Simulation summary

crystal & symmetry & theory & average volume per atom [A^3/atom] \\
\hline
rhombohedral HfBi2SnO6 & R3 & MACE-MPA-0 (machine-learned potential) & 16.0 \\